Crystal	Space group	System	Method	Remark	Mean outward relaxation of the nearest neighbours around the defect [angstrom]	Maximum host-atom displacement [angstrom]
PtPd4Cu3	No. 51	neutral missing Pt atom, supercell size: 32 atoms	DFT (r2SCAN)	-	-0.043	0.113
Fe10GaAl5	C2	neutral Fe-on-Al antisite (next to 10 Fe), 32-atom cell	DFT (r2SCAN)	doubtful: the cells may differ in a second way, such as a distortion that only some of them made, so their differences needn't come from the stated change	-0.031	0.282